{"compound": "Y on the Hf sublattice at the (110) twin boundary of monoclinic HfO2", "system": "charge state -1, one solute atom per 1.15 nm²", "method": "HSE06", "remark": "not checked against measurements; no finite-size charge correction", "impurity segregation energy at the most favourable site with respect to a substitutional lattice site in bulk HfO2 (negative = exothermic) [eV]": -0.45}